DFT results

| Formula | Symmetry | Functional | Remark | Result |
|---|---|---|---|---|
| LaGa4Al | No. 63 | r²SCAN | - | shear modulus of elasticity 25.9 GPa; Young's modulus 68.8 GPa; Poisson's ratio 0.33; theoretical density 6.09 g/cm³; bulk modulus of elasticity 67.0 GPa; Ranganathan–Ostoja-Starzewski anisotropy index 0.72 |
| BaAg2Zn | No. 160 | r²SCAN | - | Re εr at 633 nm wavelength -9.5; imaginary part of the dielectric function at 633 nm 9.4 |
| Li2CaCdSb2 | No. 26 | r²SCAN | - | theoretical band gap 0.78 eV |
| NiCu6Zn5 | No. 71 | r²SCAN | - | abs. cross section per particle volume (small sphere in water, 400–700 nm) 22 μm²/μm³; abs. cross section per particle volume (small sphere in water, 700–1350 nm) 2.1 μm²/μm³ |
| Ba4BiBr3 | No. 65 | r2SCAN+rVV10 | - | reflectance dip wavelength 730 nm; R at the reflectance dip 9 % |
| NaLuPdO3 | No. 12 | r2SCAN shifted to the HSE06 gap | - | principal refractive index at 589 nm (axis inclined 7° to c) 2.14; refractive index at 589 nm nearly parallel to a* 2.32; index of refraction along b at a wavelength of 589 nm 2.71 |
| Eu2Cd2As3 | No. 12 | r2SCAN+rVV10 | - | smallest arsenic–arsenic separation d_min 2.56 Å; minimum cadmium–arsenic bond distance d_min 2.67 Å; minimum europium–arsenic bond distance d_min 3.04 Å |
| YCoB4 | Pbam | r²SCAN | metallic, and in good metals electrons carry most of the heat | bulk-to-shear modulus ratio 1.13; longitudinal acoustic velocity 8.89 km/s; shear wave velocity 5.66 km/s; average speed of sound 6.22 km/s; ΘD 875 K; κL,min 2.5 W/m·K |
| YIn2GaS6 | C2/c | r2SCAN+rVV10 | - | elastic tensor component C11 71.8 GPa; elastic tensor component C12 27.2 GPa; elastic tensor component C13 25.0 GPa; elastic tensor component C22 60.5 GPa; elastic tensor component C23 33.8 GPa; elastic tensor component C33 58.1 GPa |
| Y2HfIr4Si3 | P-4m2 | r²SCAN | - | compression modulus 182 GPa |
| Tl2GeTe3O12 | R-3m | r²SCAN | - | me* (∥ ab) 0.44 m₀; effective mass of electrons along the crystallographic c axis 0.38 m₀ |
| CoPt2Zn | No. 47 | r²SCAN | - | local magnetic moment on Co 2.21 μ_B; local magnetic moment on Pt 0.20 μ_B |